Calculated properties

- AlB2-type YB2 [P6/mmm, #191]: PBEsol a-axis length 3.274 angstrom, length of lattice vector c 3.823 angstrom, mass per unit volume 5.172 g cm⁻³, average nearest-neighbor distance 2.156 angstrom, average nearest-neighbor distance around Y (CN = 12) 2.688 angstrom; vs lab value: a = 3.298 Å (AlB2 type), density = 5.07 g/cm³ (AlB2 type, calculated from lattice constants, X-ray density)
- VWMo2Si8 [I-4m2, #119]: PBE a-axis length 4.524 angstrom, length of lattice vector c 15.73 angstrom
- RuNiAl4 [R-3m, #166], Cu_Ru, 1-in-4 replacement: PBEsol a-axis length 4.037 angstrom, length of lattice vector c 19.94 angstrom, average nearest-neighbor distance at the 8-coordinate dopant site 2.517 angstrom, relative change in mean atomic volume -0.474 %
- ScAlN2 [P-6m2]: LDA a-axis length 3.489 angstrom, length of lattice vector c 4.297 angstrom
- In3P2As [I4/mmm, #139], Pb_In (next to 4 As and 2 P), dopant: Pb, 6.67%: r2SCAN a-axis length 3.947 angstrom, length of lattice vector c 16.74 angstrom, average nearest-neighbor distance at the 6-coordinate dopant site 2.878 angstrom, relative change in mean atomic volume 0.911 %
- HfTi2VO8 [Cmmm, #65]: PBEsol a-axis length 6.537 angstrom, unit-cell edge length b 6.558 angstrom, length of lattice vector c 5.973 angstrom
- Ni2B [I4/mcm], S substituting for B, 25% S: PBEsol a-axis length 4.980 angstrom, length of lattice vector c 4.396 angstrom, average nearest-neighbor distance at the 10-coordinate dopant site 2.207 angstrom, relative change in mean atomic volume 7.032 %
- MoGeSi [I4mm, #107]: LDA a-axis length 3.231 angstrom, length of lattice vector c 7.970 angstrom, mass per unit volume 7.851 g cm⁻³, average nearest-neighbor distance 2.604 angstrom, shortest nearest-neighbor distance 2.601 angstrom
- SnSSe [P63mc, #186], P_Se, +0.75% biaxial strain in the (0001) plane (indexed on the ordered cell), 1 in 8: PBE+D3(BJ) a-axis length 3.779 angstrom, length of lattice vector c 11.61 angstrom, average nearest-neighbor distance at the 3-coordinate dopant site 2.611 angstrom, relative change in mean atomic volume -1.986 %
- Hf2Zr2C3N [R-3m, #166]: PBEsol a-axis length 3.265 angstrom, length of lattice vector c 31.95 angstrom, mass per unit volume 9.956 g cm⁻³, average nearest-neighbor distance 2.279 angstrom, shortest nearest-neighbor distance 2.247 angstrom
- TiTaCN [R3m, #160], Bi_Ta, 1-in-7 replacement: r2SCAN a-axis length 3.127 angstrom, length of lattice vector c 15.29 angstrom, average nearest-neighbor distance at the 6-coordinate dopant site 2.355 angstrom, relative change in mean atomic volume 3.733 %
- YScInN3 [I4mm, #107]: PBEsol a-axis length 3.302 angstrom, length of lattice vector c 13.99 angstrom, mass per unit volume 6.328 g cm⁻³, average nearest-neighbor distance 2.253 angstrom, shortest nearest-neighbor distance 2.211 angstrom
- MgSnAs2 [R3m, #160]: PBEsol a-axis length 4.290 angstrom, length of lattice vector c 20.77 angstrom
- 15R-ZnS [R3m]: PBE a-axis length 3.849 angstrom, length of lattice vector c 47.22 angstrom, mass per unit volume 4.007 g cm⁻³, average nearest-neighbor distance 2.357 angstrom, shortest nearest-neighbor distance 2.357 angstrom; vs lab value: a = 3.82, c = 46.8 Å (15R, hexagonal axes); ZnS (wurtzite, P63mc): density = 4.1 g/cm³ (300 K)
- GaB5N5P [P3m1, #156]: PBE a-axis length 2.780 angstrom, length of lattice vector c 13.97 angstrom
- CoFe [C2/m, #12], Ni_Co (8-fold site), dopant: Ni, 25%: PBE a-axis length 8.997 angstrom, unit-cell edge length b 2.860 angstrom, length of lattice vector c 8.038 angstrom, average nearest-neighbor distance at the 8-coordinate dopant site 2.478 angstrom, relative change in mean atomic volume 0.227 %